Calculated properties

Ba2Ca2Bi3 (C2/m) / r2SCAN+rVV10 / elastic constant C11: 41.4 GPa / elastic constant C12: 20.2 GPa / elastic constant C13: 14.6 GPa / elastic constant C22: 54.7 GPa / elastic constant C23: 24.5 GPa / elastic constant C33: 50.2 GPa
magnesium zinc nickel oxide (Mg14ZnNiO16) (Pmmm, orthorhombic) / r2SCAN+U / energy above the convex hull: 6 meV per atom / density: 4.02 g/cm³
cerium yttrium sulfide (CeY3S6) (P2_1/m, monoclinic) / r2SCAN meta-GGA / B/G: 2.21 / speed of sound (longitudinal): 5.35 km s⁻¹ / transverse wave speed c_T: 2.84 km s⁻¹ / mean sound velocity v_m: 3.17 km s⁻¹ / Debye temperature (Θ_D): 328 K / amorphous limit of the lattice thermal conductivity: 0.74 W m⁻¹ K⁻¹
YbBi2 intermetallic (Cmcm, orthorhombic) / r2SCAN+rVV10 / absorption cross section per unit volume of a small sphere in water from 400 to 700 nm: 17 μm²/μm³ / absorption cross section per unit volume of a small sphere in water from 700 to 1350 nm: 4.0 μm²/μm³